Calculated properties

Task: estimate the AM05 result for a (100)-oriented surface of tetragonal Zn5S2Se2Te (No. 119) (8.1 Å thick film).
Answer: surface energy 0.39 J m⁻²

Task: estimate the PET-OMat-S (machine-learned potential) result for a (010)-oriented surface of monoclinic Si2GeSn (No. 8) (5.1 Å thick film).
Answer: surface energy 0.30 J m⁻²

Task: estimate the LDA result for a (010)-oriented surface of TiO2-II (No. 60) (8.1 Å thick film).
Answer: surface energy 1.25 J m⁻²
Experiment gives TiO2 (rutile, P42/mnm) a mean surface energy of 2.2 J/m² (surface enthalpy).

Task: estimate the PBEsol result for the (101) surface of Bi2O2Te (I4/mmm) (3.8 Å film).
Answer: surface energy 0.46 J m⁻²

Q: What does PBEsol give for a (11-20)-oriented surface of rhombohedral InGaN2 (No. 160) (10.2 Å thick film) (remark: doubtful: it includes the strain energy of another functional's geometry)?
A: The surface energy is 1.49 J m⁻².

Q: What does PBE give for a (110)-oriented surface of zinc-blende AlP (No. 216) (5.8 Å thick film)?
A: The surface energy is 0.95 J m⁻².

Task: estimate the PBEsol result for a (110)-oriented surface of tetragonal YScN2 (No. 123) (9.4 Å thick film).
Answer: surface energy 1.04 J m⁻²

Q: What does PBE give for a (110)-oriented surface of tetragonal WMoGeSi3 (No. 99) (9.1 Å thick film) (remark: doubtful: it includes the strain energy of another functional's geometry)?
A: The surface energy is 2.05 J m⁻².

Q: What does PET-OMat-S (machine-learned potential) give for a (11-20)-oriented surface of trigonal WMo2CrN4 (No. 164) (4.2 Å thick film)?
A: The surface energy is 2.12 J m⁻².

Q: What does PBEsol give for a (100)-oriented surface of monoclinic PdNiSi2 (No. 4) (13.6 Å thick film) (remark: doubtful: it includes the strain energy of another functional's geometry)?
A: The surface energy is 1.18 J m⁻².

Q: What does PBEsol give for a (10-10)-oriented surface of trigonal Pt2Al3 (No. 164) (7.3 Å thick film) (remark: doubtful: it includes the strain energy of another functional's geometry)?
A: The surface energy is 2.07 J m⁻².

Q: What does MACE-MPA-0 (machine-learned potential) give for a (11-20)-oriented surface of rhombohedral MgZnO2 (No. 160) (6.4 Å thick film)?
A: The surface energy is 1.14 J m⁻².

Q: What does PET-OMat-S (machine-learned potential) give for a (100)-oriented surface of orthorhombic PtGe (5.8 Å thick film)?
A: The surface energy is 1.10 J m⁻².

Task: estimate the PET-OMat-S (machine-learned potential) result for a (11-20)-oriented surface of hexagonal CoCu (No. 187) (7.4 Å thick film).
Answer: surface energy 1.96 J m⁻²

Q: What does LDA give for a (110)-oriented surface of cubic BeFeCoSi (No. 216) (7.5 Å thick film) (remark: doubtful: it includes the strain energy of another functional's geometry)?
A: The surface energy is 3.09 J m⁻².

Q: What does r2SCAN give for a (001)-oriented surface of monoclinic Ni3In2Bi2 (No. 12) (5.1 Å thick film)?
A: The surface energy is 0.71 J m⁻².

Q: What does PBE give for a (100)-oriented surface of orthorhombic PdNiGeSi (No. 31) (3.5 Å thick film)?
A: The surface energy is 1.16 J m⁻².

Q: What does rev-vdW-DF2 give for a (11-20)-oriented surface of trigonal Cd3S2Te (No. 164) (6.0 Å thick film) (remark: doubtful: it includes the strain energy of another functional's geometry)?
A: The surface energy is 0.71 J m⁻².

Task: estimate the rigid-ion Morse (force field) result for a (100)-oriented surface of monoclinic Mg4ZnO5 (No. 12) (17.2 Å thick film).
Answer: surface energy 2.87 J m⁻²

Q: What does PET-OMat-S (machine-learned potential) give for a (11-20)-oriented surface of ilmenite-type LiTaO3 (7.9 Å thick film)?
A: The surface energy is 0.91 J m⁻².

Task: estimate the PBEsol result for a (100)-oriented surface of orthorhombic CrMn2Se3 (No. 71) (3.7 Å thick film).
Answer: surface energy 0.57 J m⁻²

Q: What does PBE give for a (110)-oriented surface of cubic VNiSi (No. 216) (7.8 Å thick film)?
A: The surface energy is 1.92 J m⁻².

Q: What does PET-MAD-S 1.6 (machine-learned potential) give for a (100)-oriented surface of FeB-type HfSi (6.8 Å thick film)?
A: The surface energy is 2.76 J m⁻².

Q: What does PBE+D3(BJ) give for a (110)-oriented surface of cubic Ba2AgSb (No. 225) (5.9 Å thick film)?
A: The surface energy is 0.72 J m⁻².

Task: estimate the PBE result for the (100) surface of orthorhombic PdSe2 (Pbca) (6.3 Å film).
Answer: surface energy 0.19 J m⁻²

Task: estimate the LDA result for the (010) surface of B4N3P (Cm) (4.1 Å film) (remark: doubtful: it includes the strain energy of another functional's geometry).
Answer: surface energy 1.45 J m⁻²

Q: What does LDA give for a (110)-oriented surface of tetragonal WGeSi (No. 107) (11.6 Å thick film)?
A: The surface energy is 2.33 J m⁻².

Q: What does PBEsol give for a (100)-oriented surface of ferroelectric orthorhombic ZrO2 (8.0 Å thick film) (remark: doubtful: it includes the strain energy of another functional's geometry)?
A: The surface energy is 1.43 J m⁻².
Experiment gives ZrO2 (monoclinic, P21/c) a mean surface energy of 3.4 J/m² (surface enthalpy, anhydrous surface, averaged over facets, calorimetry on nanoparticles).

Task: estimate the r2SCAN+rVV10 result for a (10-10)-oriented surface of hexagonal Mg4PBr5 (No. 189) (20.4 Å thick film) (remark: doubtful: it includes the strain energy of another functional's geometry).
Answer: surface energy 0.21 J m⁻²

Q: What does MACE-MPA-0 (machine-learned potential) give for the (100) surface of KIn4 (I4/mmm) (9.9 Å film)?
A: The surface energy is 0.38 J m⁻².

Task: estimate the vdW-DF-cx result for a (100)-oriented surface of tetragonal TiAl (No. 129) (8.4 Å thick film) (remark: doubtful: it includes the strain energy of another functional's geometry).
Answer: surface energy 1.80 J m⁻²

Task: estimate the MACE-MPA-0 (machine-learned potential) result for a (100)-oriented surface of monoclinic MgGeO3 (No. 12) (12.4 Å thick film).
Answer: surface energy 0.28 J m⁻²